r²SCAN run on monoclinic SrBe6ON4 [C2/c] finished: principal EFG component V_zz at the Sr site = 4.89 ×10²¹ V/m², Sr-site field-gradient asymmetry parameter = 0.84, Sr quadrupolar coupling constant C_Q (absolute value) = 36.0 MHz, Sr NQR frequency ν_NQR (highest line) = 5.65 MHz, principal EFG component V_zz at the O site = 2.42 ×10²¹ V/m², O-site field-gradient asymmetry parameter = 0.73
r²SCAN run on Fe4AlGe [C2/m] finished: principal EFG component V_zz at the Al site = 2.06 ×10²¹ V/m², Al-site field-gradient asymmetry parameter = 0.06, Al quadrupolar coupling constant C_Q (absolute value) = 7.29 MHz, Al NQR frequency ν_NQR (highest line) = 2.19 MHz, principal EFG component V_zz at the Ge site = 3.75 ×10²¹ V/m², Ge-site field-gradient asymmetry parameter = 0.07
r²SCAN+rVV10 run on orthorhombic SrLa2Se4 [Cmcm] finished: principal EFG component V_zz at the Sr site = 5.23 ×10²¹ V/m², Sr-site field-gradient asymmetry parameter = 0.53, Sr quadrupolar coupling constant C_Q (absolute value) = 38.6 MHz, Sr NQR frequency ν_NQR (highest line) = 6.28 MHz, principal EFG component V_zz at the La site = -5.06 ×10²¹ V/m², La-site field-gradient asymmetry parameter = 0.40
r²SCAN run on tetragonal HoCu2Si2 [I4/mmm] finished: principal EFG component V_zz at the Cu site = -1.33 ×10²¹ V/m², Cu-site field-gradient asymmetry parameter = 0.00, Cu quadrupolar coupling constant C_Q (absolute value) = 7.09 MHz, Cu NQR frequency ν_NQR (highest line) = 3.55 MHz, principal EFG component V_zz at the Si site = 1.06 ×10²¹ V/m², Si-site field-gradient asymmetry parameter = 0.00